Calculated properties

Calculations on trigonal Ti₆O(101̄0) on bcc Ta(110) with r2SCAN+rVV10 yield a work of separation of 4.11 J m-2, a minimum interfacial distance of 2.53 angstrom and a work function difference (Ti₆O minus Ta) of -1.74 eV. With r2SCAN+rVV10 with HSE06 band edges, we obtain for WSTe on ZrNI (remark: unreliable, as it has next to no gap) a conduction band lineup (WSTe measured from ZrNI) of 1.18 eV. With r2SCAN+rVV10, we obtain for cubic GaN(111)A on hexagonal YCuO₂(112̄0) a work of separation of 2.52 J m-2, a minimum interfacial distance of 1.88 angstrom and an interface dipole of -0.139 eV. Calculations on P63mc AlN(11-20) on I4/mmm Ba4Sb2O(101) with r2SCAN+rVV10 with HSE06 band edges yield a valence band lineup (AlN measured from Ba₄Sb₂O) of -2.61 eV and a conduction band lineup (AlN measured from Ba₄Sb₂O) of 2.08 eV. With r2SCAN, we obtain for a-SiO₂/(Sc,Mo)O_x/a-HfO₂ (Sc:Mo = 75:25 in the interlayer) (remark: a learned potential made the glass) a Vth change of -0.052 V, an added stack thickness Δt of 2.68 angstrom and a relative energy per cation (crystalline oxide = 0) of 0.107 eV. Calculations on rhombohedral NaScO₂(0001) on hexagonal ZnO(101̄0) with r2SCAN+rVV10 yield a work of separation of 1.15 J m-2, a minimum interfacial distance of 2.32 angstrom and an interface dipole of -4.46 eV. With r2SCAN+rVV10 with HSE06 band edges, we obtain for a tetragonal Zr₂Ni(211)/cubic KBr(100) Schottky contact (remark: this method failed a lab check: a barrier's change between two metals on one substrate) an electron injection barrier of 0.939 eV and a hole injection barrier of 4.58 eV. Calculations on cubic TbHg(100) on tetragonal MgAs₄(100) with r2SCAN+rVV10 (remark: this method failed a lab check: work of separation) yield a work of separation of 2.71 J m-2.